Relaxed structures from a DFT study of O on S's site in Ge4SeS3 (P-1)

They can include metastable forms and reference structures, such as a clean host or a free molecule. Learned potentials proposed many of the starting structures, and made any amorphous part.

A periodic cell (Ge32OS23Se8), relaxed in r2SCAN+rVV10 with forces of up to 0.11 eV/Å left:
64
Lattice="2.3529 -11.3034 -0.0003 -11.5463 -0.0593 -0.0006 -3.515 2.8268 -10.6645" pbc="T T T"
Ge -6.863 -7.409 -9.439
Ge -1.072 -7.421 -9.392
Ge -10.287 -4.656 -9.351
Ge -4.538 -4.609 -9.374
Ge -8.026 -1.77 -9.426
Ge -2.248 -1.782 -9.445
Ge -11.445 1.009 -9.382
Ge -5.702 1.059 -9.375
S -9.24 -7.878 -9.085
S -3.45 -7.832 -9.089
S -12.678 -5.068 -9.059
S -6.934 -4.994 -9.067
S -10.398 -2.231 -9.089
S -4.625 -2.187 -9.094
S -13.843 0.584 -9.135
S -8.094 0.656 -9.088
S -9.764 -5.053 -6.998
S -4.005 -4.996 -7.016
S -10.933 0.607 -7.015
S -5.14 0.645 -7.031
Se -6.362 -7.793 -6.945
Se -0.567 -7.827 -6.9
Se -7.525 -2.143 -6.937
Se -1.741 -2.141 -6.944
Ge -2.754 0.953 -6.777
Ge -9.603 -7.462 -6.712
Ge -3.848 -7.406 -6.722
Ge -7.39 -4.671 -6.696
Ge -1.633 -4.664 -6.698
Ge -10.777 -1.8 -6.721
Ge -5.012 -1.755 -6.728
Ge -8.563 0.987 -6.72
Ge -9.887 -9.58 -4.012
Ge -7.705 -6.763 -3.952
Ge -11.12 -3.921 -3.985
Ge -5.339 -3.853 -3.977
Ge -8.839 -1.094 -3.982
Ge -3.049 -1.117 -4.009
Ge -3.823 -9.407 -3.838
Ge -1.94 -7.051 -3.823
Se -6.301 -0.681 -3.752
S -7.54 -9.172 -3.673
Se -10.986 -6.474 -3.742
Se -5.202 -6.374 -3.718
S -8.735 -3.521 -3.69
S -2.95 -3.514 -3.699
Se -12.074 -0.807 -3.749
O -1.974 -8.963 -3.23
S 1.098 -9.164 -1.665
S -3.491 -0.604 -1.661
S -4.636 -9.159 -1.552
S -8.095 -6.343 -1.588
S -5.806 -3.517 -1.611
S -0.019 -3.53 -1.614
S -9.226 -0.697 -1.607
S -2.337 -6.292 -1.535
Ge -1.336 -9.47 -1.407
Ge -7.032 -9.589 -1.316
Ge -10.47 -6.818 -1.271
Ge -8.206 -3.917 -1.335
Ge -2.422 -3.866 -1.334
Ge -11.6 -1.163 -1.255
Ge -5.843 -1.095 -1.278
Ge -4.71 -6.738 -1.215

A periodic cell (Ge32OS23Se8, charge +2), relaxed in r2SCAN+rVV10 with forces of up to 0.13 eV/Å left:
64
Lattice="2.3529 -11.3034 -0.0003 -11.5463 -0.0593 -0.0006 -3.515 2.8268 -10.6645" pbc="T T T"
Ge -2.289 -1.751 -9.517
Ge -8.079 -1.731 -9.468
Ge -12.517 -7.479 -9.385
Ge -6.941 -7.361 -9.446
Ge -11.466 1.038 -9.381
Ge -5.724 1.013 -9.382
Ge -10.278 -4.619 -9.326
Ge -4.592 -4.581 -9.324
S -4.66 -2.183 -9.157
S -3.408 -7.851 -9.105
S -9.293 -7.836 -9.07
S -6.95 -4.944 -9.05
S -10.433 -2.189 -9.085
S -13.887 0.591 -9.128
S -8.12 0.704 -9.122
S -12.659 -5.08 -9.025
S -5.185 0.654 -7.064
Se -6.405 -7.736 -6.966
S -9.783 -5.03 -6.973
S -4.017 -4.998 -7.025
Se -7.564 -2.084 -6.974
S -10.975 0.648 -7.021
Se -0.591 -7.838 -6.884
Se -1.753 -2.168 -6.941
Ge -5.073 -1.735 -6.765
Ge -2.801 0.956 -6.777
Ge -9.615 -7.444 -6.678
Ge -3.933 -7.378 -6.684
Ge -1.622 -4.687 -6.697
Ge -7.422 -4.611 -6.662
Ge -10.775 -1.752 -6.721
Ge -8.599 1.033 -6.738
Ge -2.849 -1.367 -4.419
Ge -7.777 -6.743 -3.968
Ge -2.082 -6.471 -3.955
Ge -11.071 -3.871 -3.992
Ge -5.28 -3.898 -4.035
Ge -8.942 -0.993 -4.046
Ge -10.015 -9.561 -3.858
Se -6.403 -0.579 -3.857
Se -11.094 -6.422 -3.768
Se -5.249 -6.422 -3.744
S -2.828 -3.735 -3.731
S -8.707 -3.421 -3.746
Se -12.068 -0.801 -3.732
Ge -3.289 -9.509 -3.563
S -7.63 -9.145 -3.647
O -1.636 -10.209 -2.783
S -3.678 -0.354 -1.982
S -5.77 -3.442 -1.686
S -2.346 -6.378 -1.566
S -8.161 -6.251 -1.623
S 0.064 -3.559 -1.578
S -9.273 -0.665 -1.628
S -4.567 -9.141 -1.539
S 1.261 -9.082 -1.448
Ge -8.199 -3.832 -1.401
Ge -6.006 -1.058 -1.366
Ge -7.007 -9.561 -1.31
Ge 1.033 -6.649 -1.266
Ge -2.335 -3.95 -1.282
Ge -4.742 -6.737 -1.225
Ge -11.603 -1.19 -1.209
Ge -0.909 -9.617 -0.555

A periodic cell (Ge32OS23Se8, charge -2), relaxed in r2SCAN+rVV10 with forces of up to 0.14 eV/Å left:
64
Lattice="2.3529 -11.3034 -0.0003 -11.5463 -0.0593 -0.0006 -3.515 2.8268 -10.6645" pbc="T T T"
Ge -6.849 -7.396 -9.487
Ge -1.046 -7.429 -9.432
Ge -10.272 -4.659 -9.373
Ge -8.048 -1.767 -9.437
Ge -2.253 -1.81 -9.386
Ge -11.434 0.995 -9.394
Ge -5.705 1.038 -9.413
Ge -4.499 -4.606 -9.329
S -9.22 -7.885 -9.104
S -3.426 -7.838 -9.097
S -12.663 -5.084 -9.111
S -6.9 -4.987 -9.054
S -10.416 -2.237 -9.061
S -13.832 0.564 -9.101
S -8.092 0.649 -9.053
S -4.627 -2.196 -9.028
Se -6.337 -7.78 -6.974
S -9.761 -5.075 -6.996
S -3.961 -5.009 -6.979
S -10.916 0.601 -7.014
S -5.137 0.634 -7.043
Se -0.568 -7.816 -6.919
Se -7.548 -2.14 -6.928
Se -1.758 -2.138 -6.891
Ge -9.596 -7.467 -6.704
Ge -3.825 -7.421 -6.724
Ge -7.389 -4.671 -6.678
Ge -1.576 -4.68 -6.662
Ge -10.783 -1.805 -6.68
Ge -8.537 0.997 -6.676
Ge -2.757 0.954 -6.74
Ge -5.042 -1.75 -6.65
Ge -3.046 -8.972 -3.995
Ge -7.728 -6.766 -3.964
Ge -11.455 -4.171 -3.979
Ge -8.814 -1.177 -3.999
Ge -9.872 -9.576 -3.947
Ge -2.031 -6.383 -3.923
Ge -5.545 -3.683 -3.928
Se -5.255 -6.286 -3.756
Se -12.178 -0.805 -3.761
Ge -3.286 -0.845 -3.835
Se -6.337 -0.678 -3.776
S -7.473 -9.175 -3.725
Se -11.019 -6.612 -3.719
S -8.851 -3.557 -3.704
S -3.192 -3.288 -3.639
O -1.437 -9.619 -3.293
S -4.423 -9.062 -1.755
S 1.299 -9.239 -1.582
S -8.129 -6.349 -1.599
S -2.417 -6.13 -1.588
S -5.959 -3.497 -1.55
S -0.214 -3.531 -1.63
S -9.231 -0.715 -1.634
Ge -1.207 -9.535 -1.453
Ge -6.822 -9.576 -1.429
Ge -8.361 -3.912 -1.393
S -3.523 -0.688 -1.449
Ge -4.73 -6.722 -1.292
Ge -2.638 -3.733 -1.318
Ge -11.643 -1.159 -1.322
Ge -5.963 -1.044 -1.321
Ge -10.455 -6.908 -1.238

A periodic cell (Ge32OS23Se8, charge -1, atomic moments summing to 0.5 μB), relaxed in r2SCAN+rVV10 with forces of up to 0.13 eV/Å left:
64
Lattice="2.3529 -11.3034 -0.0003 -11.5463 -0.0593 -0.0006 -3.515 2.8268 -10.6645" pbc="T T T"
Ge -6.877 -7.397 -9.491
Ge -1.063 -7.407 -9.407
Ge -10.31 -4.648 -9.354
Ge -4.527 -4.597 -9.364
Ge -8.048 -1.77 -9.433
Ge -2.271 -1.779 -9.426
Ge -11.455 1.018 -9.385
Ge -5.699 1.046 -9.387
S -9.246 -7.864 -9.098
S -3.44 -7.836 -9.1
S -6.93 -4.984 -9.083
S -10.421 -2.22 -9.08
S -4.643 -2.183 -9.072
S -13.849 0.592 -9.099
S -8.091 0.649 -9.061
S -12.693 -5.059 -9.041
Se -6.362 -7.781 -6.978
S -9.777 -5.052 -6.995
S -4.019 -4.995 -7.006
S -10.931 0.621 -7.019
S -5.147 0.638 -7.026
Se -0.585 -7.805 -6.907
Se -7.544 -2.14 -6.935
Se -1.767 -2.115 -6.927
Ge -9.617 -7.454 -6.704
Ge -3.859 -7.402 -6.738
Ge -7.401 -4.67 -6.707
Ge -10.801 -1.785 -6.707
Ge -5.036 -1.756 -6.688
Ge -8.553 1.003 -6.693
Ge -2.764 0.97 -6.734
Ge -1.656 -4.644 -6.649
Ge -9.895 -9.536 -3.956
Ge -7.73 -6.769 -3.976
Ge -2.128 -6.569 -3.969
Ge -11.159 -3.929 -3.972
Ge -5.415 -3.787 -3.96
Ge -8.8 -1.089 -3.983
Ge -3.236 -9.228 -3.907
Ge -3.183 -0.944 -3.864
Se -11.102 -6.454 -3.754
Se -6.305 -0.699 -3.764
S -7.502 -9.164 -3.707
Se -5.248 -6.346 -3.741
S -8.771 -3.519 -3.685
S -3.039 -3.408 -3.691
Se -12.141 -0.755 -3.747
O -1.56 -9.638 -3.234
S -4.484 -9.103 -1.674
S 1.222 -9.168 -1.602
S -8.166 -6.337 -1.616
S -2.394 -6.227 -1.623
S -5.875 -3.527 -1.588
S -0.098 -3.479 -1.615
S -9.213 -0.683 -1.615
S -3.459 -0.779 -1.479
Ge -6.88 -9.558 -1.383
Ge -1.232 -9.612 -1.404
Ge -2.523 -3.797 -1.351
Ge 1.025 -6.773 -1.279
Ge -4.722 -6.74 -1.253
Ge -8.271 -3.919 -1.342
Ge -11.611 -1.113 -1.285
Ge -5.89 -1.095 -1.297

A periodic cell (Ge32OS23Se8, charge +1, atomic moments summing to 0.5 μB), relaxed in r2SCAN+rVV10 with forces of up to 0.34 eV/Å left:
64
Lattice="2.3529 -11.3034 -0.0003 -11.5463 -0.0593 -0.0006 -3.515 2.8268 -10.6645" pbc="T T T"
Ge -8.064 -1.753 -9.465
Ge -2.267 -1.752 -9.459
Ge -12.524 -7.438 -9.418
Ge -6.916 -7.383 -9.44
Ge -10.291 -4.627 -9.353
Ge -11.444 1.017 -9.382
Ge -5.69 0.974 -9.382
Ge -4.587 -4.578 -9.321
S -9.262 -7.856 -9.078
S -3.402 -7.859 -9.14
S -6.944 -4.964 -9.054
S -10.422 -2.199 -9.081
S -4.64 -2.193 -9.109
S -13.858 0.602 -9.122
S -8.084 0.683 -9.11
S -12.672 -5.046 -9.029
Se -6.396 -7.76 -6.952
S -9.776 -5.033 -6.99
S -4.007 -4.994 -7.019
Se -7.56 -2.106 -6.964
S -10.934 0.633 -7.018
S -5.158 0.66 -7.029
Se -0.606 -7.814 -6.912
Se -1.76 -2.144 -6.931
Ge -2.768 0.979 -6.763
Ge -9.635 -7.435 -6.689
Ge -3.915 -7.375 -6.715
Ge -7.415 -4.632 -6.664
Ge -10.779 -1.768 -6.71
Ge -5.061 -1.735 -6.721
Ge -8.558 1.016 -6.723
Ge -1.618 -4.679 -6.649
Ge -2.952 -1.234 -4.328
Ge -7.754 -6.746 -3.953
Ge -11.121 -3.943 -3.987
Ge -5.364 -3.849 -4.01
Ge -8.915 -1.068 -4.029
Ge -10.007 -9.545 -3.858
Ge -2.029 -6.817 -3.871
S -2.939 -3.557 -3.763
Se -12.094 -0.776 -3.755
Se -6.426 -0.698 -3.821
Ge -3.299 -9.477 -3.702
S -7.613 -9.147 -3.662
Se -11.04 -6.466 -3.736
Se -5.229 -6.383 -3.744
S -8.755 -3.488 -3.715
O -1.674 -10.133 -2.825
S -3.698 -0.306 -2.022
S -4.53 -9.128 -1.608
S -8.126 -6.28 -1.594
S -2.369 -6.231 -1.571
S -5.8 -3.491 -1.635
S -0.015 -3.514 -1.601
S -9.271 -0.671 -1.633
S 1.266 -9.096 -1.44
Ge -8.217 -3.868 -1.366
Ge -2.435 -3.794 -1.394
Ge -6.019 -1.078 -1.375
Ge -6.952 -9.554 -1.338
Ge -11.625 -1.161 -1.261
Ge -10.48 -6.722 -1.247
Ge -4.717 -6.729 -1.248
Ge -0.911 -9.587 -0.563

A periodic cell (Ge32OS23Se8), relaxed in r2SCAN+rVV10:
64
Lattice="2.3529 -11.3034 -0.0003 -11.5463 -0.0593 -0.0006 -3.515 2.8268 -10.6645" pbc="T T T"
Ge -2.294 -1.735 -9.472
Ge -6.834 -7.44 -9.421
Ge -4.531 -4.579 -9.439
Ge -8.088 -1.807 -9.447
Ge -11.461 1.012 -9.365
Ge -5.676 1.076 -9.386
Ge -12.553 -7.163 -9.31
Ge -10.585 -4.736 -9.286
S -9.209 -7.873 -9.073
S -3.399 -7.789 -9.095
S -6.897 -5.018 -9.086
S -10.475 -2.257 -9.078
S -4.676 -2.157 -9.111
S -13.87 0.625 -9.1
S -8.087 0.636 -9.094
O -12.43 -5.226 -8.716
S -3.881 -5.018 -7.113
S -9.739 -5.067 -6.996
Se -7.554 -2.15 -6.957
Se -1.761 -2.181 -7.003
S -10.946 0.615 -7.013
S -5.172 0.652 -7.027
Se -6.321 -7.799 -6.94
Se -0.538 -7.794 -6.884
Ge -1.478 -4.724 -6.865
Ge -9.571 -7.463 -6.686
Ge -3.806 -7.401 -6.749
Ge -7.371 -4.667 -6.722
Ge -10.821 -1.792 -6.726
Ge -5.04 -1.755 -6.738
Ge -8.559 0.972 -6.726
Ge -2.792 0.973 -6.732
Ge -9.917 -9.533 -3.955
Ge -4.135 -9.523 -3.974
Ge -1.954 -6.738 -3.961
Ge -11.104 -3.87 -3.97
Ge -5.32 -3.858 -3.958
Ge -8.859 -1.127 -3.968
Ge -7.701 -6.769 -3.949
Ge -3.095 -1.089 -3.95
Se -10.986 -6.404 -3.76
S -7.547 -9.17 -3.674
S -1.767 -9.137 -3.655
Se -5.195 -6.384 -3.733
S -8.728 -3.529 -3.659
S -2.948 -3.49 -3.65
Se -12.13 -0.752 -3.723
Se -6.346 -0.745 -3.74
S -4.615 -9.18 -1.607
S 1.145 -9.107 -1.584
S -8.108 -6.351 -1.575
S -2.329 -6.311 -1.578
S -5.81 -3.526 -1.588
S -0.036 -3.472 -1.584
S -9.24 -0.701 -1.597
S -3.478 -0.657 -1.582
Ge -7.009 -9.582 -1.318
Ge -1.244 -9.536 -1.297
Ge -10.491 -6.753 -1.287
Ge -8.203 -3.924 -1.296
Ge -2.434 -3.882 -1.292
Ge -4.7 -6.766 -1.241
Ge -11.615 -1.114 -1.236
Ge -5.855 -1.102 -1.237

A periodic cell (Ge32OS23Se8, charge +2), relaxed in r2SCAN+rVV10:
64
Lattice="2.3529 -11.3034 -0.0003 -11.5463 -0.0593 -0.0006 -3.515 2.8268 -10.6645" pbc="T T T"
Ge -2.489 -1.524 -9.87
Ge -1.131 -7.743 -9.71
Ge -6.817 -7.463 -9.442
Ge -4.485 -4.6 -9.376
Ge -7.971 -1.902 -9.409
Ge -5.774 0.927 -9.398
Ge -11.508 1.071 -9.382
S -3.429 -7.946 -9.184
S -9.19 -7.825 -9.091
S -10.354 -2.235 -9.058
S -4.698 -2.164 -9.129
S -8.132 0.517 -9.096
S -13.974 0.78 -9.111
S -6.85 -5.05 -9.046
Ge -10.946 -4.533 -8.963
O -12.618 -4.004 -8.069
Se -1.594 -2.293 -7.272
Se -0.605 -7.623 -7.064
Se -6.29 -7.872 -6.967
S -3.972 -5.077 -6.99
S -11.005 0.629 -7.017
S -5.251 0.68 -7.018
S -9.729 -5.028 -6.911
Se -7.439 -2.195 -6.904
Ge -3.776 -7.511 -6.764
Ge -9.627 -7.439 -6.715
Ge -7.316 -4.716 -6.671
Ge -10.689 -1.714 -6.687
Ge -4.959 -1.717 -6.735
Ge -8.585 0.928 -6.721
Ge -2.906 1.141 -6.704
Ge -1.772 -4.666 -6.228
Ge -4.109 -9.56 -3.991
Ge -9.87 -9.542 -3.952
Ge -7.653 -6.838 -3.972
Ge -11 -3.921 -3.975
Ge -5.352 -3.918 -3.974
Ge -8.809 -1.181 -3.978
Ge -1.918 -6.772 -3.919
Ge -3.134 -1.064 -3.927
S -7.496 -9.237 -3.686
S -1.723 -9.154 -3.682
Se -10.954 -6.436 -3.749
Se -5.159 -6.436 -3.733
S -2.961 -3.484 -3.681
Se -12.136 -0.772 -3.728
Se -6.306 -0.782 -3.739
S -8.661 -3.588 -3.642
S -4.559 -9.23 -1.632
S 1.193 -9.13 -1.554
S -8.06 -6.409 -1.583
S -2.322 -6.33 -1.577
S -5.762 -3.579 -1.596
S -9.225 -0.737 -1.603
S -3.465 -0.68 -1.573
S -0.038 -3.459 -1.539
Ge -6.956 -9.595 -1.33
Ge -1.231 -9.559 -1.297
Ge -10.419 -6.784 -1.287
Ge -8.135 -3.997 -1.297
Ge -2.482 -3.915 -1.313
Ge -11.565 -1.105 -1.302
Ge -4.703 -6.822 -1.24
Ge -5.845 -1.152 -1.228

A periodic cell (Ge32OS23Se8, charge -2), relaxed in r2SCAN+rVV10 with forces of up to 0.14 eV/Å left:
64
Lattice="2.3529 -11.3034 -0.0003 -11.5463 -0.0593 -0.0006 -3.515 2.8268 -10.6645" pbc="T T T"
Ge -12.391 -6.33 -9.479
Ge -6.765 -7.547 -9.412
Ge -10.224 -4.773 -9.406
Ge -13.751 -1.764 -9.428
Ge -8.079 -1.831 -9.391
Ge -11.5 1.016 -9.413
Ge -5.762 1.168 -9.429
Ge -3.945 -4.786 -9.273
S -6.773 -5.143 -9.16
S -13.888 0.672 -9.151
S -9.216 -7.904 -9.079
S -3.631 -7.828 -9.065
S -10.432 -2.33 -9.097
S -4.504 -2.282 -9.12
S -8.149 0.562 -9.095
O -1.911 -4.82 -8.743
Se -0.613 -7.547 -7.138
S -9.617 -5.079 -7.124
S -5.174 0.648 -7.09
S -10.965 0.548 -7.049
Se -6.445 -7.861 -6.886
S -4.107 -5.057 -6.871
Se -7.459 -2.231 -6.95
Se -1.793 -2.02 -6.926
Ge -7.259 -4.764 -6.806
Ge -1.712 -4.62 -6.842
Ge -4.939 -1.764 -6.798
Ge -2.848 1.208 -6.836
Ge -9.664 -7.454 -6.722
Ge -3.902 -7.503 -6.718
Ge -10.829 -1.847 -6.74
Ge -8.614 0.919 -6.73
Ge -9.927 -9.491 -4.017
Ge -5.244 -3.997 -3.961
Ge -11.033 -3.84 -3.987
Ge -8.823 -1.154 -4.001
Ge -4.199 -9.44 -3.91
Ge -7.52 -6.751 -3.944
Ge -1.906 -6.65 -3.906
Se -10.858 -6.364 -3.863
Ge -3.103 -1.137 -3.945
Se -6.35 -0.716 -3.765
S -7.542 -9.193 -3.699
S -1.815 -9.102 -3.719
S -8.665 -3.537 -3.683
Se -12.154 -0.71 -3.74
S -2.885 -3.525 -3.628
Se -5.07 -6.438 -3.548
S 1.075 -9.055 -1.67
S -8.065 -6.381 -1.591
S -1.991 -6.349 -1.572
S -5.758 -3.542 -1.591
S 0.039 -3.425 -1.6
S -9.265 -0.736 -1.634
S -3.517 -0.637 -1.61
S -4.625 -9.336 -1.496
Ge -7.009 -9.65 -1.363
Ge -1.304 -9.48 -1.373
Ge -10.536 -6.689 -1.37
Ge -8.12 -3.974 -1.306
Ge -2.307 -4.027 -1.258
Ge -5.879 -1.132 -1.264
Ge -11.638 -1.092 -1.242
Ge -4.63 -7.111 -0.393

A periodic cell (Ge32OS23Se8, charge -1, atomic moments summing to 0.5 μB), relaxed in r2SCAN+rVV10 with forces of up to 0.12 eV/Å left:
64
Lattice="2.3529 -11.3034 -0.0003 -11.5463 -0.0593 -0.0006 -3.515 2.8268 -10.6645" pbc="T T T"
Ge -1.075 -7.694 -9.533
Ge -6.832 -7.434 -9.425
Ge -4.485 -4.617 -9.403
Ge -8.112 -1.81 -9.413
Ge -2.216 -1.803 -9.371
Ge -11.441 0.993 -9.352
Ge -5.669 1.068 -9.365
Ge -10.774 -4.7 -9.29
S -9.199 -7.874 -9.097
S -3.459 -7.851 -9.137
S -6.888 -5.017 -9.109
S -10.454 -2.164 -9.068
S -4.633 -2.187 -9.101
S -13.828 0.571 -9.097
S -8.082 0.621 -9.074
O -12.488 -4.704 -8.635
S -3.876 -5.014 -7.102
Se -0.572 -7.78 -7.015
S -9.721 -5.057 -7.012
S -5.148 0.632 -7.015
S -10.934 0.657 -6.996
Se -6.301 -7.791 -6.943
Se -7.557 -2.17 -6.935
Se -1.799 -2.064 -6.88
Ge -3.774 -7.376 -6.779
Ge -1.427 -4.612 -6.844
Ge -9.61 -7.432 -6.732
Ge -7.374 -4.691 -6.738
Ge -10.835 -1.753 -6.722
Ge -5.033 -1.779 -6.746
Ge -8.552 0.985 -6.717
Ge -2.762 0.991 -6.723
Ge -9.943 -9.521 -3.978
Ge -4.163 -9.508 -3.97
Ge -7.72 -6.756 -3.963
Ge -1.96 -6.719 -3.978
Ge -11.111 -3.865 -3.982
Ge -5.326 -3.844 -3.967
Ge -3.107 -1.079 -3.969
Ge -8.893 -1.118 -3.948
Se -11.004 -6.39 -3.755
S -7.573 -9.147 -3.675
S -1.8 -9.122 -3.688
Se -5.21 -6.368 -3.73
S -2.952 -3.482 -3.651
Se -12.154 -0.733 -3.744
Se -6.38 -0.726 -3.723
S -8.729 -3.514 -3.645
S -4.622 -9.166 -1.597
S 1.121 -9.123 -1.612
S -8.116 -6.33 -1.578
S -2.34 -6.293 -1.587
S -5.807 -3.515 -1.588
S -0.029 -3.497 -1.587
S -9.279 -0.672 -1.576
S -3.49 -0.634 -1.601
Ge -7.037 -9.533 -1.291
Ge -1.253 -9.514 -1.316
Ge -8.206 -3.909 -1.28
Ge -2.425 -3.871 -1.286
Ge -10.485 -6.766 -1.249
Ge -4.705 -6.751 -1.221
Ge -11.636 -1.126 -1.212
Ge -5.857 -1.09 -1.229

A periodic cell (Ge32OS23Se8, charge +1, atomic moments summing to 0.7 μB), relaxed in r2SCAN+rVV10:
64
Lattice="2.3529 -11.3034 -0.0003 -11.5463 -0.0593 -0.0006 -3.515 2.8268 -10.6645" pbc="T T T"
Ge -4.524 -4.605 -9.462
Ge -12.453 -7.965 -9.434
Ge -6.774 -7.425 -9.445
Ge -8.11 -1.846 -9.415
Ge -2.33 -1.695 -9.435
Ge -10.664 -4.686 -9.283
Ge -5.678 0.85 -9.318
Ge -11.427 1.041 -9.326
S -3.265 -8.033 -9.117
S -9.118 -7.857 -9.055
S -6.864 -5.036 -9.062
S -4.668 -2.21 -9.075
S -8.081 0.583 -9.062
S -10.456 -2.198 -9.05
S -13.91 0.771 -9.049
O -12.394 -4.855 -8.691
S -3.789 -5.095 -7.211
Se -6.192 -7.811 -6.99
S -9.677 -5.071 -6.982
Se -1.803 -2.027 -6.978
S -10.931 0.665 -6.976
Se -0.507 -7.73 -6.916
Ge -1.407 -4.618 -6.929
Se -7.547 -2.177 -6.918
S -5.168 0.584 -6.94
Ge -3.675 -7.452 -6.787
Ge -9.525 -7.436 -6.677
Ge -7.347 -4.68 -6.671
Ge -5.031 -1.828 -6.658
Ge -10.835 -1.742 -6.711
Ge -8.531 0.976 -6.704
Ge -2.799 1.009 -6.618
Ge -9.94 -9.521 -3.971
Ge -4.173 -9.512 -3.963
Ge -7.747 -6.752 -3.956
Ge -11.112 -3.864 -3.986
Ge -8.858 -1.13 -3.982
Ge -3.121 -1.087 -3.957
Ge -2.012 -6.701 -3.945
Ge -5.365 -3.85 -3.947
S -7.581 -9.143 -3.664
Se -11.048 -6.384 -3.681
Se -5.248 -6.374 -3.726
S -8.731 -3.531 -3.653
S -2.981 -3.487 -3.669
Se -12.15 -0.744 -3.726
Se -6.356 -0.727 -3.717
S -1.817 -9.096 -3.617
S -4.681 -9.157 -1.599
S 1.128 -9.118 -1.589
S -8.156 -6.331 -1.582
S -2.405 -6.289 -1.591
S -5.832 -3.519 -1.576
S -0.069 -3.475 -1.605
S -9.266 -0.7 -1.603
S -3.483 -0.656 -1.581
Ge -7.057 -9.575 -1.302
Ge -1.239 -9.55 -1.284
Ge -8.237 -3.899 -1.291
Ge -2.484 -3.861 -1.316
Ge -11.622 -1.134 -1.28
Ge -4.772 -6.746 -1.228
Ge 1.051 -6.726 -1.227
Ge -5.857 -1.093 -1.224

A periodic cell (Ge32OS23Se8), relaxed in r2SCAN+rVV10:
64
Lattice="2.3529 -11.3034 -0.0003 -11.5463 -0.0593 -0.0006 -3.515 2.8268 -10.6645" pbc="T T T"
Ge -6.844 -7.431 -9.437
Ge -1.058 -7.423 -9.418
Ge -10.264 -4.63 -9.368
Ge -8.037 -1.768 -9.419
Ge -2.252 -1.768 -9.435
Ge -11.471 1.012 -9.375
Ge -5.717 1.028 -9.38
Ge -4.472 -4.649 -9.325
S -9.223 -7.866 -9.094
S -3.44 -7.858 -9.085
S -12.649 -5.053 -9.078
S -6.871 -5.009 -9.084
S -10.411 -2.212 -9.076
S -4.622 -2.233 -9.103
S -13.868 0.597 -9.087
S -8.111 0.65 -9.063
S -9.748 -5.049 -7.012
S -3.956 -5.031 -6.986
S -10.962 0.622 -7.009
S -5.169 0.627 -7.034
Se -6.342 -7.79 -6.937
Se -0.573 -7.774 -6.924
Se -7.524 -2.145 -6.928
Se -1.757 -2.124 -6.939
Ge -9.603 -7.453 -6.721
Ge -3.824 -7.444 -6.697
Ge -7.377 -4.668 -6.717
Ge -1.579 -4.647 -6.697
Ge -10.799 -1.779 -6.707
Ge -5.017 -1.772 -6.732
Ge -8.586 0.99 -6.695
Ge -2.795 1.001 -6.717
Ge -5.353 -3.847 -4.003
Ge -9.9 -9.565 -3.94
Ge -4.122 -9.49 -3.935
Ge -7.741 -6.778 -3.934
Ge -11.102 -3.913 -3.949
Ge -8.873 -1.11 -3.935
Ge -3.092 -1.076 -3.94
Ge -2.037 -6.637 -3.795
Se -5.23 -6.37 -3.771
S -8.728 -3.522 -3.656
S -2.978 -3.486 -3.703
Se -12.122 -0.792 -3.723
Se -6.349 -0.718 -3.738
S -7.528 -9.173 -3.644
S -1.777 -9.063 -3.564
Se -11.038 -6.425 -3.646
O -2.572 -6.118 -1.942
S 1.195 -9.18 -1.568
S -4.575 -9.124 -1.589
S -8.089 -6.343 -1.568
S -0.063 -3.557 -1.601
S -5.812 -3.52 -1.613
S -9.254 -0.688 -1.566
S -3.477 -0.675 -1.567
Ge -2.473 -4.184 -1.403
Ge -6.978 -9.549 -1.285
Ge -4.415 -6.641 -1.343
Ge -8.203 -3.914 -1.308
Ge -5.862 -1.102 -1.253
Ge -1.202 -9.559 -1.242
Ge -10.438 -6.818 -1.178
Ge -11.643 -1.18 -1.224

A periodic cell (Ge32OS23Se8, charge +2), relaxed in r2SCAN+rVV10 with forces of up to 0.17 eV/Å left:
64
Lattice="2.3529 -11.3034 -0.0003 -11.5463 -0.0593 -0.0006 -3.515 2.8268 -10.6645" pbc="T T T"
Ge -12.621 -7.377 -9.55
Ge -6.907 -7.38 -9.404
Ge -10.284 -4.575 -9.376
Ge -8.043 -1.776 -9.406
Ge -2.278 -1.763 -9.437
Ge -11.447 1.03 -9.36
Ge -4.58 -4.623 -9.324
Ge -5.714 0.975 -9.342
S -3.449 -7.873 -9.139
S -12.697 -4.995 -9.092
S -10.441 -2.173 -9.061
S -4.664 -2.231 -9.112
S -13.856 0.602 -9.092
S -8.089 0.656 -9.052
S -9.259 -7.843 -9.043
S -6.945 -4.976 -9.048
S -9.812 -5.007 -7.01
S -4.019 -4.989 -7.008
S -10.959 0.64 -6.998
S -5.151 0.629 -7.036
Se -6.413 -7.768 -6.93
Se -0.551 -7.812 -6.94
Se -7.558 -2.107 -6.896
Se -1.774 -2.107 -6.907
Ge -2.761 0.937 -6.751
Ge -9.573 -7.39 -6.669
Ge -7.452 -4.621 -6.654
Ge -1.632 -4.61 -6.747
Ge -10.785 -1.762 -6.698
Ge -5.048 -1.788 -6.721
Ge -8.585 0.996 -6.682
Ge -3.972 -7.35 -6.625
Ge -1.635 -6.828 -4.737
Ge -2.998 -1.118 -4.053
Ge -7.686 -6.733 -3.969
Ge -5.354 -3.876 -3.991
Ge -9.989 -9.529 -3.878
Ge -4.295 -9.502 -3.912
Ge -11.166 -3.819 -3.937
Ge -8.817 -1.06 -3.95
Se -5.113 -6.408 -3.796
Se -12.044 -0.743 -3.761
Se -10.927 -6.358 -3.748
S -2.963 -3.515 -3.709
Se -6.244 -0.703 -3.734
S -7.625 -9.134 -3.647
S -8.798 -3.453 -3.628
S -2.006 -8.727 -3.218
O -2.337 -7.458 -2.191
S -4.724 -9.197 -1.566
S -8.122 -6.303 -1.599
S -5.84 -3.559 -1.613
S -0.151 -3.376 -1.555
S -3.333 -0.94 -1.561
S -9.214 -0.616 -1.574
Ge -4.046 -6.893 -1.484
S 1.24 -9.139 -1.445
Ge -7.091 -9.514 -1.285
Ge -8.23 -3.894 -1.291
Ge -2.552 -3.421 -1.288
Ge -5.81 -1.164 -1.256
Ge -11.569 -1.043 -1.265
Ge 1.057 -6.699 -1.224
Ge -0.95 -9.854 -0.666
